Computed values

Crystal  Space group  Functional  Remark  Total magnetic moment per atom [μB per atom]
C6H2O2Cl4  P2_1/c  r²SCAN+D4  -  0.00
LaWOs3B4  Pc  PBE  -  0.00
Nd2NiO4  Cmce  r²SCAN+U  4f moments left out  0.00
BaLu2Te4  C2/m  r²SCAN+rVV10  -  0.00
K2MgAs2  P-421m  HSEsol  -  0.00
baddeleyite-type NbON  -  r²SCAN  -  0.00
TiNb3  P4/mmm  PBE  -  0.00
FeSnO2F2  I4_1md  r²SCAN+U  -  0.00
Y4Rh7Ge6  Im-3m  r²SCAN  -  0.00
BiCuMo2O8  I-4  r²SCAN+rVV10  -  0.00
β-Cd(OH)2  -  r²SCAN  -  0.00
AgCd2ScTe4  R3m  r²SCAN  -  0.00
CsHg2I5  R3  r²SCAN+rVV10  -  0.00
HgIrTe2Cl  Pc  r²SCAN+rVV10  -  0.00
TaTeI3  C2/m  r²SCAN+D4  -  0.01
ScF3  R-3c  r²SCAN  -  0.00
HfRuPt2  P4/mmm  r²SCAN  -  0.00
tetragonal Mn2As  -  PBE  -  0.00
Li7Sc3Zr3S13  P3m1  r²SCAN  -  0.00
Na4P2S7  C2  r²SCAN+rVV10  -  0.00
Mo2NiC2  I4/mmm  r²SCAN  -  0.00
YOCl  I4/mmm  optB86b-vdW  -  0.00
Ca3Pt2  R-3  r²SCAN  -  0.00
Mg5In  R3  r²SCAN  -  0.00
Tl2TeBr2Cl4  I4/m  r²SCAN+rVV10  -  0.00
Zn4Te3S  I-42m  r²SCAN+rVV10  -  0.00
TlBSe2S  Cc  vdW-DF-cx  -  0.00
SrRuH3  Pm-3m  r²SCAN  -  0.16
MgZr2N  Cmcm  r²SCAN+rVV10  -  0.00
Mn4Fe3ZnC2  I4/mmm  r²SCAN  -  2.02
Ho3Pt3PbGe2  P-62m  PBE  4f moments left out  0.00
KCdAs  P-6m2  HSEsol  -  0.00